Simulation summary

r2SCAN meta-GGA run on an O vacancy in amorphous Sn-Zn oxide (Sn:Zn = 1:1), mean over sites (remark: a learned potential made the glass; probably too shallow; leaves out levels buried in the valence band, so may be too shallow; some of its traps are shallow in r2SCAN, and may ionise in a larger cell) finished: filled KS defect level vs. CBM, q = 0 = -0.69 eV